First-principles data

1. ScNi2B in No. 153, cobalt at the nickel position (Co_Ni), on 1 of 18 sublattice sites: r²SCAN ΔE_sub 0.40 eV
2. SrAuP in No. 187, barium at the strontium position (Ba_Sr) (site 1 of 2), on 1 of 12 sublattice sites: GGA-PBEsol ΔE_sub 0.10 eV
3. BaIn4Ge2 in No. 136, tin at the germanium position (Sn_Ge), on 1 of 8 sublattice sites: PET-OMAD-S (machine-learned potential) ΔE_sub -0.14 eV
4. Heusler MnFe2Si, chromium at the silicon position (Cr_Si), on 1 of 8 sublattice sites: PET-OMat-S (machine-learned potential) ΔE_sub 2.23 eV
5. CsB3H3 in No. 225, silicon at the boron position (Si_B), on 1 of 24 sublattice sites: GGA-PBEsol (remark: doubtful: the cell's symmetry or starting geometry may have kept it from a lower structure) ΔE_sub 3.48 eV
6. NbWS2Te2, selenium at the sulfur position (Se_S) (next to 2 Nb and 1 W) in a sheet, on 1 of 12 sublattice sites: SevenNet-0 (machine-learned potential) ΔE_sub 0.34 eV
7. Si8C7Ge in Pmm2, N substituting for C (site 2 of 5), 1 in 14: MACE-MPA-0 (machine-learned potential) ΔE_sub -0.76 eV
8. Sr2Ga3Al in P-6m2, Si substituting for Ga (site 2 of 3), 1 in 12: r²SCAN (remark: doubtful) ΔE_sub -0.15 eV
9. magnesium hexafluorotitanate (MgTiF6) in No. 225, calcium at the magnesium position (Ca_Mg), on 1 of 8 sublattice sites: r2SCAN+D3(BJ)-ATM ΔE_sub -1.31 eV
10. ε-Fe5Al8, nickel at the iron position (Ni_Fe) (12-fold site), on 1 of 10 sublattice sites: r²SCAN ΔE_sub -0.37 eV
11. 1T-HfTe2 in P-3m1, Ir substituting for Hf, 1 in 9: r2SCAN+rVV10 ΔE_sub 2.83 eV
12. Rb2KRhF6 in No. 225, thallium at the potassium position (Tl_K), on 1 of 4 sublattice sites: HSE06 ΔE_sub 2.60 eV
13. Sr4HgPb2 in No. 166, lutetium at the strontium position (Lu_Sr) (7-fold site), on 1 of 16 sublattice sites: r2SCAN+rVV10 ΔE_sub 1.10 eV
14. Bi2Te3-type indium(III) telluride, magnesium at the indium position (Mg_In), on 1 of 14 sublattice sites: LDA (remark: doubtful: it includes the strain energy of another functional's geometry) ΔE_sub -0.57 eV
15. hexagonal indium nitride, silver at the indium position (Ag_In), on 1 of 18 sublattice sites: LDA (remark: doubtful: it includes the strain energy of another functional's geometry) ΔE_sub 4.35 eV
16. stannite-type copper cadmium tin selenide, arsenic at the selenium position (As_Se), on 1 of 16 sublattice sites: r²SCAN ΔE_sub 1.05 eV
17. CsK2Br3 in No. 164, sulfur at the bromine position (S_Br) (next to 6 K), on 1 of 12 sublattice sites: HSE06 ΔE_sub 3.00 eV
18. NbMoCo6 in No. 25, tungsten at the molybdenum position (W_Mo), on 1 of 4 sublattice sites: r2SCAN+rVV10 (remark: doubtful: it includes the strain energy of another functional's geometry) ΔE_sub -0.07 eV
19. Be2Cl3I in Cm, Ga substituting for Be, 1 in 12: rVV10 ΔE_sub 2.04 eV
20. NaCl-type scandium monosulfide, niobium at the scandium position (Nb_Sc), on 1 of 16 sublattice sites: optB88-vdW (remark: doubtful: it includes the strain energy of another functional's geometry) ΔE_sub 2.86 eV
21. Mg2TiPd9 in No. 123, tungsten at the titanium position (W_Ti), on 1 of 4 sublattice sites: r2SCAN+SOC (remark: doubtful: it includes the strain energy of another functional's geometry) ΔE_sub 2.12 eV
22. Co2AuTe4 in No. 141, bromine at the tellurium position (Br_Te), on 1 of 16 sublattice sites: r2SCAN+SOC (remark: doubtful: it includes the strain energy of another functional's geometry) ΔE_sub 0.18 eV
23. PdCuAl2 in No. 123, platinum at the copper position (Pt_Cu), on 1 of 8 sublattice sites: r2SCAN+rVV10 (remark: doubtful) ΔE_sub -1.67 eV
24. KNa2Cu3P2 in No. 166, magnesium at the sodium position (Mg_Na), on 1 of 8 sublattice sites: LDA (remark: doubtful: it includes the strain energy of another functional's geometry) ΔE_sub 0.45 eV
25. Au3Ag in I4/mmm, In substituting for Au (site 1 of 2), 1 in 24: mBEEF (remark: doubtful: it includes the strain energy of another functional's geometry) ΔE_sub -0.53 eV
26. B11 TiAu, ruthenium at the titanium position (Ru_Ti), on 1 of 16 sublattice sites: HSE06 (remark: doubtful: it includes the strain energy of another functional's geometry) ΔE_sub 0.96 eV
27. Zr2TiNb2N5 in No. 107, selenium at the nitrogen position (Se_N) (next to 2 Nb and 4 Zr), on 1 of 25 sublattice sites: MACE-MPA-0 (machine-learned potential) ΔE_sub 3.88 eV
28. Ba3ScHf2O9 in No. 164, tin at the hafnium position (Sn_Hf), on 1 of 4 sublattice sites: PET-OMAD-S (machine-learned potential) ΔE_sub 5.55 eV
29. WCl3Br in No. 12, tellurium at the bromine position (Te_Br), on 1 of 6 sublattice sites: PET-OMat-S+D3(BJ) (machine-learned potential) ΔE_sub 1.67 eV
30. In6AsSb5 in P4mm, Sn substituting for In (next to 2 In and 8 Sb), 1 in 12: GGA-PBEsol (remark: doubtful) ΔE_sub 0.01 eV
31. gallium oxide (Ga2O3) in No. 160, tin at the gallium position (Sn_Ga) (5-fold site), on 1 of 14 sublattice sites: GGA-PBEsol (remark: doubtful: two programs disagree under PBEsol) ΔE_sub 2.71 eV
32. BaCa2MgSe4 in No. 63, arsenic at the selenium position (As_Se) (next to 4 Ca), on 1 of 16 sublattice sites: PET-OMat-S (machine-learned potential) ΔE_sub 2.67 eV